Computed values

Within vdW-DF-C09, trigonal SnLiSb in P3m1 (remark: doubtful: it relaxed to a cell whose proportions differ from the given one's by over 8%) is found to have a formation energy of -0.20 eV per atom.
Sn3Pt2S8Se2 in P3m1 was studied in HSE06+D3(BJ), where its formation energy equals -0.54 eV per atom.
HfMg5 in Cmmm was studied in PBEsol, where its density of states within about 0.2 eV of the Fermi level equals 0.655 states/eV per atom.
Within BLYP, hexagonal LaAlGe (lanthanum aluminum germanide) in P6/mmm (remark: doubtful: it includes the strain energy of another functional's geometry) is found to have a formation energy of -0.59 eV per atom.